Simulation summary

## gaseous AlMe2(PH3)⁻, singlet, in loosely held pieces, anion of: dimethyl(phosphine)aluminium
ωB97X-D3(BJ) results
minimum interatomic separation between Al and C: 2.044 Å
Al–P separation: 4.772 Å